Simulation summary

BaSr<sub>2</sub>(AsO<sub>4</sub>)<sub>2</sub> (space group No. 166) by r2SCAN => V/N 14.4 Å^3/atom
CrAsO<sub>3</sub> (space group No. 62) by r2SCAN+U => V/N 10.6 Å^3/atom
SrAl<sub>2</sub>Te<sub>4</sub> (space group No. 97) by r2SCAN+rVV10 => V/N 33.0 Å^3/atom
KHTe<sub>2</sub>O<sub>6</sub>F<sub>2</sub> (space group No. 1) by r2SCAN+rVV10 => V/N 13.5 Å^3/atom
Na<sub>3</sub>Ti<sub>3</sub>Mo<sub>4</sub>Si<sub>4</sub>N<sub>16</sub> (space group No. 164) by r2SCAN => V/N 10.6 Å^3/atom
TiMo<sub>2</sub>In<sub>2</sub>C<sub>2</sub> (space group No. 194) by r2SCAN => V/N 14.5 Å^3/atom
Th<sub>8</sub>FeCo<sub>6</sub>NiSb<sub>8</sub> (space group No. 216) by r2SCAN+rVV10 => V/N 22.7 Å^3/atom
ZnIn2Te4 (space group I-4) by PBEsol => V/N 32.7 Å^3/atom
NaZr<sub>2</sub>S<sub>3</sub> (space group No. 164) by r2SCAN => V/N 19.3 Å^3/atom
Cs<sub>3</sub>K<sub>3</sub>Ba<sub>4</sub>Ta<sub>2</sub>O<sub>12</sub> (space group No. 12) by r2SCAN+rVV10 => V/N 18.8 Å^3/atom
Zr<sub>13</sub>N<sub>14</sub> (space group No. 12) by r2SCAN => V/N 13.2 Å^3/atom
CaScHf<sub>3</sub>N<sub>5</sub> (space group No. 12) by r2SCAN => V/N 12.0 Å^3/atom